Computed values

tetragonal LaRuAsO in P4/nmm, No. 129; r²SCAN; mean interband ε″ (800–2500 nm): 4.2